First-principles data

* Cu-doped Σ9 (114)[11̄0] symmetric tilt grain boundary in bcc Mo, Γ = 1/0.84 atoms/nm²: r2SCAN meta-GGA (remark: only its sign was checked against measurements) effect of solute on work of separation, per solute atom, Rice-Wang (positive = cohesion-enhancing, negative = embrittling), ground-state solute site on either fracture surface -0.59 eV, ΔW_sep per unit area with the solute on its preferred fracture surface, at the most stable site -0.11 J/m^2